## C6H4BCl3N2Se in C2/m, monoclinic, pressurized to 3 GPa
r²SCAN+D3(BJ) results
remark: doubtful
hole mass (harmonic mean over directions): 1.846 m_e